Computed values

At the ωB97M(2)//PBE0-D3(BJ) level, the gas-phase reaction Zr(NMe2)3(NiPr2) → Zr(NMe2)3 + NiPr2 (remark: not checked against measurements) shows a bond dissociation enthalpy at 298 K of 375.3 kJ/mol. At the ωB97M-V//PBE0-D3(BJ) in PySCF level, the gas-phase reaction SeCl(NHtBu) → SeCl + NHtBu (remark: not checked against measurements) shows a bond dissociation enthalpy at 298 K of 249.6 kJ/mol. According to ωB97M-V//PBE0-D3(BJ), the gas-phase reaction BF2(OH) → BF2 + OH (remark: not checked against measurements) has a bond dissociation enthalpy at 298 K of 632.6 kJ/mol, a Gibbs energy of reaction at 298 K and 1 bar of 586 kJ/mol, a Gibbs energy of reaction at 500 K and 1 bar of 553 kJ/mol and a Gibbs energy of reaction at 700 K and 1 bar of 521 kJ/mol. According to CCSD(T)//PBE0-D3(BJ), the gas-phase reaction Al(CF3)Cl2 → AlCl2 + CF3 (remark: not checked against measurements) has a bond dissociation enthalpy at 298 K of 318.1 kJ/mol. According to ωB97M(2)//PBE0-D3(BJ), the gas-phase reaction ZnH(NH2) → Zn(NH2) + H has a bond dissociation enthalpy at 298 K of 344.2 kJ/mol. According to r2SCAN-D4//PBE0-D3(BJ), the gas-phase reaction CoH(CO)4 → CoH(CO)3 + CO (remark: this method missed its lab check) has a bond dissociation enthalpy at 298 K of 181.3 kJ/mol. According to ωB97M-V//PBE0-D3(BJ), the gas-phase reaction ScPhCl2 → ScCl2 + Ph (remark: not checked against measurements) has a bond dissociation enthalpy at 298 K of 328.1 kJ/mol, a Gibbs energy of reaction at 298 K and 1 bar of 282 kJ/mol, a Gibbs energy of reaction at 500 K and 1 bar of 248 kJ/mol and a Gibbs energy of reaction at 700 K and 1 bar of 214 kJ/mol. At the CCSD(T)//PBE0-D3(BJ) level, the gas-phase reaction YCp2(OSiMe3) → YCp2 + OSiMe3 (remark: not checked against measurements; the program warned about an electronic state) shows a bond dissociation enthalpy at 298 K of 568.6 kJ/mol. At the ωB97M-V//PBE0-D3(BJ) level, the gas-phase reaction BH2(OtBu) → BH2 + OtBu (remark: not checked against measurements) shows a bond dissociation enthalpy at 298 K of 591.6 kJ/mol, a Gibbs energy of reaction at 298 K and 1 bar of 541 kJ/mol, a Gibbs energy of reaction at 500 K and 1 bar of 506 kJ/mol and a Gibbs energy of reaction at 700 K and 1 bar of 471 kJ/mol. According to PBE0-D3(BJ), the gas-phase reaction Zr(NMe2)4(py) → Zr(NMe2)4 + pyridine (py: pyridine) (remark: not checked against measurements) has a bond dissociation enthalpy at 298 K of 56.2 kJ/mol and a reaction entropy at 298 K and 1 bar of 180 J/(mol K). According to CCSD(T)//PBE0-D3(BJ), the gas-phase reaction SbMe2(vinyl) → SbMe2 + vinyl (remark: not checked against measurements) has a bond dissociation enthalpy at 298 K of 282.8 kJ/mol. At the CCSD(T)//PBE0-D3(BJ) level, the gas-phase reaction SiCl3(OtBu) → SiCl2(OtBu) + Cl shows a bond dissociation enthalpy at 298 K of 465.0 kJ/mol. At the CCSD(T)//PBE0-D3(BJ) level, the gas-phase reaction NH3 → NH2 + H (remark: not checked against measurements) shows a bond dissociation enthalpy at 298 K of 445.8 kJ/mol. According to CCSD(T)//PBE0-D3(BJ), the gas-phase reaction As(OiPr)3 → As(OiPr)2 + OiPr (remark: not checked against measurements) has a bond dissociation enthalpy at 298 K of 338.7 kJ/mol. At the ωB97M(2)//PBE0-D3(BJ) level, the gas-phase reaction YCp2(iPr) → YCp2 + iPr (remark: not checked against measurements) shows a bond dissociation enthalpy at 298 K of 254.4 kJ/mol. According to CCSD(T)//PBE0-D3(BJ), the gas-phase reaction SnMe3(NHtBu) → SnMe3 + NHtBu (remark: not checked against measurements) has a bond dissociation enthalpy at 298 K of 305.4 kJ/mol.